At the r2SCAN+rVV10 level, the ligand transfer F* + Al(CH3)3 → CH3* + AlF(CH3)2, which hands CH3 to a top Zr atom (originally bonded to 6 F; already with 2 CH3 in place of as many F) on β-ZrF₄ (100) surface (1.54 nm² cell) (remark: the saddle covers only part of the step; the saddle may be that of another motion) shows a C-Zr separation at the saddle point (bond formed in the reaction) of 2.29 Å, an Al-F separation at the saddle point (bond formed in the reaction) of 3.16 Å, an aluminum-carbon distance in the transition-state geometry, for the bond that breaks of 3.61 Å, a F-Zr interatomic distance at the saddle point, shorter of two bonds the reaction breaks of 2.04 Å, a F-Zr interatomic distance at the saddle point, longer of two bonds the reaction breaks of 2.13 Å and a lower bound on ν‡, the imaginary frequency at the saddle point of 78 1/cm.